TaPt7 (Fm-3m, cubic) by PET-MAD-S 1.6 (machine-learned potential) => enthalpy of formation -0.4 eV per atom